Calculated properties

At the DFT-r2SCAN level, YZnAsS (R-3m) shows a G-modulus of 25.2 GPa, a Young's modulus E of 67.4 GPa, a Poisson's ratio ν of 0.34, a ρ_calc of 4.93 g cm⁻³, an inverse volume compressibility of 68.5 GPa and a universal elastic anisotropy (AU) of 0.78. At the r2SCAN+U level, monoclinic MgCrP2O7 (C2) shows a G-modulus of 64.1 GPa, a Young's modulus E of 163 GPa, a Poisson's ratio ν of 0.27, a ρ_calc of 3.43 g cm⁻³, an inverse volume compressibility of 114 GPa and a universal elastic anisotropy (AU) of 0.97. According to DFT-r2SCAN, rhombohedral La8Ir3PdAu4 (R-3m) has a G-modulus of 25.0 GPa, a Young's modulus E of 66.4 GPa, a Poisson's ratio ν of 0.33, a ρ_calc of 9.52 g cm⁻³, an inverse volume compressibility of 64.6 GPa and a universal elastic anisotropy (AU) of 0.87. At the DFT-r2SCAN level, tetragonal La2In8Al (P4/mmm) shows a G-modulus of 24.1 GPa, a Young's modulus E of 62.7 GPa, a Poisson's ratio ν of 0.30, a ρ_calc of 6.95 g cm⁻³, an inverse volume compressibility of 52.9 GPa and a universal elastic anisotropy (AU) of 0.09. At the DFT-r2SCAN level, orthorhombic La2Mg4CoCu (Amm2) shows a G-modulus of 25.6 GPa, a Young's modulus E of 64.7 GPa, a Poisson's ratio ν of 0.27, a ρ_calc of 4.50 g cm⁻³, an inverse volume compressibility of 46.1 GPa and a universal elastic anisotropy (AU) of 1.1. At the r2SCAN+rVV10 level, hexagonal BiRh2Te2 (P6_3/mmc) shows a G-modulus of 28.9 GPa, a Young's modulus E of 75.8 GPa, a Poisson's ratio ν of 0.31, a ρ_calc of 9.70 g cm⁻³, an inverse volume compressibility of 63.1 GPa and a universal elastic anisotropy (AU) of 0.38. At the DFT-r2SCAN level, Y7Pd2Se2 (Imm2) shows a G-modulus of 30.1 GPa, a Young's modulus E of 77.8 GPa, a Poisson's ratio ν of 0.29, a ρ_calc of 5.81 g cm⁻³, an inverse volume compressibility of 61.0 GPa and a universal elastic anisotropy (AU) of 0.47. According to r2SCAN+U, rhombohedral CaCrTi(PO4)3 (R3c) has a G-modulus of 66.4 GPa, a Young's modulus E of 172 GPa, a Poisson's ratio ν of 0.30, a ρ_calc of 3.09 g cm⁻³, an inverse volume compressibility of 140 GPa and a universal elastic anisotropy (AU) of 0.05.